Calculated properties

Compound & Symmetry & System & Method & Remark & Result \\
\hline
Bi-doped SiGe (F-43m, 6.25% of Si sites substituted, 1.5×10²¹ cm⁻³) & - & ordered alloy, periodic array of neutral dopants, at the undoped r2SCAN lattice, no spin-orbit coupling & TASK on r2SCAN geometries & not checked against measurements; the band is ill-defined at some k-points & band velocity relative to the undoped band's (corrected for the array's band folding, at the Fermi surface) 0.99; spectral weight kept by the unfolded band (at the Fermi surface) 76 %; share of the band on Bi (at the Fermi surface) 11 %; share of the band on the replaced atom before doping (at the Fermi surface) 3.0 % \\
OH-terminated amorphous HfO$_{2}$ (6.7 OH nm⁻²) & - & reaction O-H* + HfCp2Me2 → O-Hf(C5H5)2Me* + CH4 (HfCp2Me2 = bis(cyclopentadienyl)dimethylhafnium) at a full inhibitor layer of (dimethylamino)trimethylsilane (bound by SiMe3(NMe2) + H* → SiC3H9* + C2H7N; 2.5 per nm²), 1.19 nm² cell & r2SCAN+rVV10 & one patch of a glass that a learned potential made & Bader charge of the reacting O atom at the transition state -1.29 e; Bader charge of the reacting H atom at the transition state 0.46 e; Bader charge of the reacting Hf atom at the transition state 2.25 e; Bader charge of the reacting C atom at the transition state -0.43 e \\
amorphous In-Ga-Zn oxide (In:Ga:Zn = 1:1:4) & - & O atom (neighbours Ga at 1.87 Å (which has 4 O), Zn at 2.04 Å (4 O), In at 2.18 Å (5 O), Zn at 2.23 Å (5 O)), defect-free, quenched sample 3 & LAK ΔSCF on r2SCAN geometries & not checked against measurements; a learned potential made the glass & core-level O 1s binding-energy shift (relative to its element's mean in the defect-free film) 0.09 eV \\
the gas-phase reaction Ru(CH2CHCH2)2(cod) → Ru(cyclo[CH2CH2CHCHCH2CHCHCH])(CH2CHCH2) + CH3CHCH2 & - & cod: 1,5-cyclooctadiene & r2SCAN-D4//PBE0-D3(BJ) & not checked against measurements & reaction enthalpy at 298 K 127.4 kJ/mol \\
clean (110)-oriented NiAl surface & - & reaction HfCl4 → HfCl3* + Cl* at a full inhibitor layer of aniline (bound by aniline → C6H6N* + ½ H2; 4.3 per nm²), less one molecule per cell,, 0.92 nm² cell & r2SCAN+rVV10 & - & Bader charge of the reacting Ni atom at the transition state -1.62 e; Bader charge of the reacting Hf atom at the transition state 2.26 e; Bader charge of the reacting Cl atom at the transition state -0.79 e \\
wurtzite aluminum nitride & P6$_{3}$mc & ruthenium-on-aluminum substitution & hybrid DFT (HSE06) & - & highest stable charge 2 e \\
clean α-Al$_{2}$O$_{3}$(0001) surface & - & surface Al atom (bonded to 3 O, and to N of the adsorbate; 0.3 Å above the adsorbate-free surface's top heavy atom) beside intact adsorbed aniline, coverage 0.73 per nm² & r2SCAN ΔSCF on r2SCAN+rVV10 geometries & - & core-level Al 2p3/2 binding-energy shift (relative to the substrate's own line) -0.26 eV; initial-state part of the Al 2p3/2 shift (relative to the substrate's own line) -0.58 eV; final-state (screening) part of the Al 2p3/2 shift (relative to the substrate's own line) 0.32 eV \\
wz-Al$_{0.67}$Sc$_{0.33}$N with a cation-site B concentration of 16.7% & - & (0001) film at -3% biaxial strain, one quasi-random Al24Sc16B8N48 cell & DFT-PBEsol & the same calculation in r2SCAN+rVV10 missed its lab check & electromechanical coupling kt² 5.7 % \\